First-principles data

Calculations on CuAuI2 in Pm, No. 6 with DFT-HSE06 yield a calculated band gap of 1.09 eV.
Calculations on La2Au4GaAl3 in P-4m2, No. 115 with DFT-r2SCAN yield a ρλ along the worst axis of 23.6 ×10⁻¹⁶ Ω m².
Calculations on Sc4Ag2ZnIn in R-3m, No. 166 with DFT-r2SCAN yield a R at λ = 450 nm of 44 %, a R at λ = 550 nm of 43 %, a R at λ = 633 nm of 43 % and a R at λ = 650 nm of 44 %.
With r2SCAN+rVV10, we obtain for C19H12F5NO2S in P-1 an absolute value of eQV_zz/h at the sulfur nucleus of 8.59 MHz and a max. NQR freq. (S) of 4.34 MHz.
With DFT-r2SCAN, we obtain for Pt3AuZn2 in P4/mmm a nearest-neighbour Pt–Zn distance of 2.62 Å and a smallest gold–gold separation d_min of 2.86 Å.
Calculations on RhGe in P21/c, No. 14 with DFT-r2SCAN yield an interband contribution to ε2 at 0.5 eV of 16, an interband contribution to ε2 at 0.75 eV of 40, an interband contribution to ε2 at 1 eV of 34, an interband contribution to ε2 at 1.25 eV of 33, an interband contribution to ε2 at 1.5 eV of 26 and an interband contribution to ε2 at 2 eV of 21.
With DFT-r2SCAN, we obtain for La2Ni15Ag2 in R-3m, No. 166 a La 5d PDOS at EF (states/eV/La atom) of 0.26, a La 4f PDOS at EF (states/eV/La atom) of 0.048, a Ni 3d PDOS at EF (states/eV/Ni atom) of 1.18 and an Ag 4d PDOS at EF (states/eV/Ag atom) of 0.10.
With r2SCAN+U, we obtain for CaMnGe2O6 in C2/c an E_f of -2.33 eV per atom.
With r2SCAN+U, we obtain for RbNaMoF6 in P-31c, No. 163 an average atomic basin volume of rubidium from Bader analysis of 27.3 Å^3, an average atomic basin volume of sodium from Bader analysis of 8.4 Å^3, an average atomic basin volume of molybdenum from Bader analysis of 10.5 Å^3 and an average atomic basin volume of fluorine from Bader analysis of 17.5 Å^3.
With r2SCAN+rVV10, we obtain for CH5NTeZn in Pbca, No. 61 a me*[001] of 0.32 m_0, an effective electron mass in the a direction of 0.34 m_0 and a me*[010] of 8.8 m_0.
Calculations on SrLaMnO4 in Cmcm with r2SCAN+U yield a 2p-projected electron count per O site in the occupied bands of 5.0 and an O 2p-band center vs. EF (occupied states) of -3.66 eV.
With DFT-r2SCAN, we obtain for Y5Ga2Sb in I4/mcm, No. 140 an interband contribution to ε2 at 0.5 eV of 41, an interband contribution to ε2 at 0.75 eV of 23, an interband contribution to ε2 at 1 eV of 23, an interband contribution to ε2 at 1.25 eV of 25, an interband contribution to ε2 at 1.5 eV of 25 and an interband contribution to ε2 at 2 eV of 14.
With GW (G₀W₀@r2SCAN), we obtain for ZnBeS2 in Pna21, No. 33 a calculated minimum direct band gap of 5.25 eV, a quasiparticle weight at the valence band maximum of 0.79, a renormalisation factor Z at the conduction-band minimum of 0.82, a calculated Eg (with SOC) of 5.23 eV and a calculated lowest direct bandgap including spin-orbit interaction of 5.23 eV.
Calculations on VNiZn2 in P4mm, No. 99 with DFT-r2SCAN yield a g(EF) of 0.39 per eV per atom.
With DFT-r2SCAN, we obtain for ZrTi5Al3 in P63/mcm, No. 193 an electric field gradient Vzz at Zr of 7.19 ×10²¹ V/m², a ηQ(Zr) of 0.00, an absolute value of eQV_zz/h at the zirconium nucleus of 30.6 MHz, a max. NQR freq. (Zr) of 9.18 MHz, an electric field gradient Vzz at Al of 0.97 ×10²¹ V/m² and a ηQ(Al) of 0.83.
Calculations on BaAu2SnGe in P4/nmm, No. 129 with DFT-r2SCAN yield a mean net atomic charge of Ba from Bader analysis of 1.31 e, a mean net atomic charge of Au from Bader analysis of -0.87 e, a mean net atomic charge of Sn from Bader analysis of 0.31 e and a mean net atomic charge of Ge from Bader analysis of 0.12 e.
Calculations on YZrTaN3 in P21/m with DFT-r2SCAN yield an average atomic basin volume of yttrium from Bader analysis of 12.4 Å^3, an average atomic basin volume of zirconium from Bader analysis of 11.8 Å^3, an average atomic basin volume of tantalum from Bader analysis of 12.9 Å^3 and an average atomic basin volume of nitrogen from Bader analysis of 12.4 Å^3.
Calculations on Mn3Cr4CmO12 in Im-3, No. 204 with r2SCAN+U yield a distance to the convex hull of 2 meV per atom, a ρ of 6.65 g/cm3, a total magnetic moment of 17 μB per formula unit and an energy of formation including the spin-orbit interaction of -2.432 eV per atom.
Calculations on LiNiAsO4 in Pnma with r2SCAN+U yield a Néel temperature of 32 K, a magnetic ordering temperature in the mean-field approximation of 48 K, a Curie–Weiss θ of -60 K, a magnon bandwidth of 15 meV, a largest spin-wave velocity of 5.3 km s⁻¹ and a min. magnon speed of 3.5 km s⁻¹.
Calculations on NaLi2NpO4 in I-4m2, No. 119 with r2SCAN+U yield a total magnetic moment per atom of 0.00 Bohr magnetons per atom.
With r2SCAN+rVV10, we obtain for C7H4BrNO3 in P21/c a nearest-neighbour C–H distance of 1.08 Å, a nearest-neighbour C–O distance of 1.22 Å, a nearest-neighbour O–N distance of 1.22 Å, a smallest carbon–carbon separation d_min of 1.38 Å and a nearest-neighbour C–Br distance of 1.89 Å.
Calculations on Y6Mg5Bi in Immm, No. 71 with DFT-r2SCAN yield an electric field gradient Vzz at Bi of 4.31 ×10²¹ V/m², a ηQ(Bi) of 0.68, an absolute value of eQV_zz/h at the bismuth nucleus of 44.0 MHz and a max. NQR freq. (Bi) of 7.04 MHz.
Calculations on TiSe2 in P63/mmc, No. 194 with r2SCAN+rVV10 yield a nearest-neighbour Ti–Se distance of 2.54 Å.
With DFT-r2SCAN, we obtain for Ca4Pd3Ag2 in C2/m a calculated band gap of 0.00 eV.